Formula & Symmetry & System & Functional & Remark & Result \\
\hline
lutetium orthotantalate & P$\bar{4}$m2, No. 115 & - & GW (G0W0 from PBE) & doubtful & theoretical smallest direct gap 2.499 eV \\
melilite-type Ba$_{2}$CdGe$_{2}$O$_{7}$ & - & constrained to the Ba$_{2}$ZnGe$_{2}$O$_{7}$ lattice & PBE0@PBE & - & theoretical smallest direct gap 5.597 eV \\
IrAl$_{3}$ & C2/m, No. 12 & - & LDA & - & density of states within about 0.2 eV of the Fermi level 0.309 states/eV per atom \\
TiSTe & P3m1 & - & PBE+rVV10L & - & mean Fermi velocity 2.968 10⁵ m/s \\